Simulation summary

SevenNet-l3i5 (machine-learned potential) gives CaInGeH in P3m1 (remark: doubtful: it relaxed to a cell whose proportions differ from the given one's by over 8%) an elastic constant C44 of 12.76 GPa, a Poisson's ratio (Hill average) of 0.354, a longitudinal speed of sound in a polycrystal of 3.655 km/s, a transverse speed of sound in a polycrystal of 1.737 km/s and an elastic Debye temperature of 210.2 K.
MACE-MPA-0 (machine-learned potential) gives CaAuAl6 in P4/mmm a volume of 20 Å³ per atom.
DFT-r2SCAN gives La2In2TeSe3 in Pm a calculated band gap of 0.2 eV.
DFT-PBEsol gives ordered Mg0.5Cd0.5Te in P-4m2 (+2.4% biaxial strain parallel to (001)) a calculated smallest direct gap of 1.278 eV.
DFT-PBEsol predicts that ordered ZnSe0.5Te0.5 in P3m1 has a hole mass (harmonic mean over directions) of 0.204 m_e, a shear modulus (Hill average) of 25.10 GPa, a Young's modulus (Hill average) of 65.65 GPa, an elastic constant C11 of 92.24 GPa and an elastic constant C12 of 42.49 GPa.
DFT-PBEsol predicts that Sn4SSe3 in R-3m (-3.6% uniaxial strain along [1-100], other dimensions held) (remark: without LO-TO splitting) has a top optical phonon of 214 cm⁻¹.
DFT-r2SCAN predicts that ordered Mg0.2Cd0.8Se in I-4m2 (in the unit cell of MgCd4S5) has a mean distance to the nearest neighbour of 2.518 Å and a mean distance from the Se site to its 4 nearest neighbours of 2.528 Å.
DFT-PBEsol gives CsNaK4I6 in C2/m a longitudinal speed of sound in a polycrystal of 2.397 km/s, a transverse speed of sound in a polycrystal of 1.309 km/s and an elastic Debye temperature of 123.8 K.
PBEsol+DMFT predicts that Ti2CuZn in Cmmm has a largest lasting moment of a d shell in the paramagnet of 0.480 μB, a largest instantaneous moment of a d shell of 1.757 μB and a mass enhancement of the quasiparticles of 1.452.
DFT-r2SCAN predicts that Tl2In3Cl2Br3 in Cm has a mean electronic relative permittivity of 5.044 and a long-wavelength refractive index (mean over directions) of 2.246.
HSE06+D3(BJ) gives ordered In0.5Ga0.5S in Cm a calculated smallest direct gap of 2.628 eV.
PET-OMAD-S+D3(BJ) (machine-learned potential) gives InSiTe3 in R-3 a shear modulus (Hill average) of 17.14 GPa, a Young's modulus (Hill average) of 44.66 GPa, an elastic constant C11 of 77.34 GPa, an elastic constant C12 of 25.72 GPa, an elastic constant C13 of 24.42 GPa and an elastic constant C33 of 46.04 GPa.
PET-OMat-S (machine-learned potential) gives ScPtF6 in P-1 a bulk modulus of 17 GPa.
AM05 predicts that Hg3S2Se in C2/c has a mean electron mass of 0.32 electron masses.
r2SCAN+D3(BJ) predicts that SrTe in P63/mmc (at p = 1.5 GPa) has a volume of 36 Å³ per atom.
HSE03 gives Mn2PdGe in P4/mmm a calculated band gap of 0.0 eV.
DFT-HSE06 predicts that RbI2 in I4/mmm has a density of 3.435 g/cm³, a mean distance to the nearest neighbour of 3.269 Å, a lattice constant a of 5.116 Å, a lattice constant c of 25.07 Å and a mean distance from the I site to its first shell of neighbours of 3.058 Å.
HISS predicts that In2Al2NP3 in Pmm2 has a volume of 20 Å³ per atom.
DFT-HSE06 gives CaIn4Sb2 in R-3m (remark: without LO-TO splitting) a top optical phonon of 174 cm⁻¹.
optB88-vdW gives Hf4CuC2S in P-6m2 a density of states within about 0.2 eV of the Fermi level of 0.614 states/eV per atom.
DFT-HSE06 gives ScCu4Cd in F-43m (in the unit cell of ScCu4In) a density of states within about 0.2 eV of the Fermi level of 0.378 states/eV per atom.
DFT-r2SCAN predicts that YSc2GaN4 in Pm (remark: doubtful) has a mean electron mass of 0.40 electron masses.
DFT-PBEsol gives CoNiPd in Imm2 a calculated band gap of 0.0 eV.
GFN1-xTB (tight binding) gives NbSi4GeC4 in Cm a volume of 14 Å³ per atom.